Simulation summary

TlGaSSe (P$\bar{6}$m2), ε_[11$\bar{2}$0] = +3%, uniaxial by rVV10 -> volume 27.5 Å³ per atom
NaLaHf$_2$O$_6$ (I$\bar{4}$2m), +2% isotropic strain within the (110) plane by r2SCAN -> lattice constant a 5.680 Å, lattice constant c 8.405 Å, density 7.535 g/cm³, mean distance to the nearest neighbour 2.173 Å, shortest distance from O to its first shell of neighbours 2.051 Å, longest distance from O to its first shell of neighbours 2.115 Å
AgCu (P4/mmm), under uniaxial strain of +3% in the [001] direction, other dimensions fixed by MS2 -> density of states within about 0.2 eV of the Fermi level 0.279 states/eV per atom, mean Fermi velocity 10.13 10⁵ m/s
B20 RuGe (P213) by PET-OMat-S (machine-learned potential) -> energy of formation -0.25 eV per atom
TaZr$_2$P$_3$ (I4/mmm) by PBEsol -> density 7.365 g/cm³, mean distance to the nearest neighbour 2.554 Å, lattice constant a 3.649 Å, lattice constant c 15.46 Å, mean distance from the P site to its 6 nearest neighbours 2.579 Å
zinc-blende cadmium telluride by r2SCAN -> shear modulus (Hill average) 14.07 GPa, Young's modulus (Hill average) 37.81 GPa, elastic constant C11 51.53 GPa, elastic constant C12 34.70 GPa, elastic constant C44 19.85 GPa [measured: shear modulus 13.9 GPa (polycrystal), Young's modulus 37 GPa (zincblende), C11 53.5 GPa (cubic), C12 36.81 GPa (zincblende, 298 K), C44 20.44 GPa (single crystal, 293 K, ultrasonic)]
KInH$_2$S$_2$ (Pm) by PBEsol -> computed band gap 0.00 eV
bismuth tellurochloride (P6$_3$mc), +4.5% isotropic strain within the (0001) plane by PBE+D3(BJ) -> energy relative to the unstrained cell 18.61 meV/atom, mean in-plane stress, positive in tension 1.948 GPa
NaAgCr$_3$O$_7$ (Fmmm) by r2SCAN -> largest spin moment on one atom 2.420 μB
W$_2$TeO$_9$ (Cmmm) by WC -> hole mass (harmonic mean over directions) 1.769 m_e
WNb$_3$S$_7$Se (P3m1) by PBE+D3(BJ) -> energy of formation -1.05 eV per atom
PtPdSi$_2$ (P2$_1$/m), -1% isotropic strain within the (010) plane by PET-OMat-S (machine-learned potential) -> volume 15.1 Å³ per atom
Ti$_4$Cr$_3$N$_7$ (C2/m) by PBEsol -> density 5.917 g/cm³, mean distance to the nearest neighbour 2.045 Å, lattice constant a 9.210 Å, lattice constant b 4.165 Å, lattice constant c 6.582 Å, β of the conventional cell 98.03 °
HoNd$_4$Mn$_2$Sb (I4/mcm) by PBE -> lattice constant a 8.040 Å, lattice constant c 13.70 Å
potassium tantalate (Pm$\bar{3}$m) by PBEsol -> highest zone-centre vibration of the computed cell 919.3 cm⁻¹
lanthanum hexaboride (Pm$\bar{3}$m), ε$_{biax}$ = +3% in the (001) plane, all other strains zero by MS2 -> density of states within about 0.2 eV of the Fermi level 0.134 states/eV per atom
RuCo (R$\bar{3}$m) by PBEsol -> density 11.02 g/cm³, mean distance to the nearest neighbour 2.499 Å, lattice constant a 2.599 Å, lattice constant c 24.74 Å, mean distance from the Co site to its 12 nearest neighbours 2.549 Å
Al$_7$P$_3$Sb$_4$ (Imm2) by r2SCAN -> computed smallest direct gap 1.024 eV
Ti2S3Se, sheet, +1% uniaxial strain along a shortest lattice vector by LDA -> lattice constant a 3.322 Å, lattice constant b 5.680 Å, mean distance to the nearest neighbour 2.383 Å, height between the outermost atoms 3.113 Å, shortest distance from Ti to its first shell of neighbours 2.334 Å, longest distance from Ti to its first shell of neighbours 2.583 Å
Al$_3$P$_2$Sb (P3m1) by PBEsol -> lattice constant a 4.022 Å, lattice constant c 9.915 Å, density 3.163 g/cm³, mean distance to the nearest neighbour 2.414 Å
GeBi$_3$SbS$_7$ (P3m1), -1% isotropic strain within the (0001) plane by WC -> hole mass (harmonic mean over directions) 0.400 m_e
Ni2GeSi (P21/m) by r2SCAN+rVV10 -> energy of formation -0.38 eV per atom
boron nitride (P6$_3$/mmc) by rVV10 -> lowest optical phonon at the zone centre (negative if imaginary) 36.08 cm⁻¹
Mg4SeTe3 (P3m1), +0.75% biaxial strain in the (0001) plane by r2SCAN+rVV10 -> computed smallest direct gap 2.510 eV